[HISS] V_O containing one H in a-InGaZnO4, per-site values, averaged (remark: a learned potential made the glass; not checked against measurements; leaves out sites that trap nothing, so probably too deep for the whole film; some of its traps are shallow in r2SCAN, and may ionise in a larger cell): transition level below conduction band (+1/-1) = -0.53 eV, transition level below conduction band (+1/-1, after any downhill hop at each charge) = -0.58 eV